Computed values

In2Ga2SeTe3 (Fmm2), +3% biaxial strain in the (100) plane, other dimensions held / RPBE / direction-averaged hole mass m_h (harmonic mean): 0.545 m₀ / strain energy E_s: 6.588 meV/atom / avg. in-plane stress (+ = tension): 0.681 GPa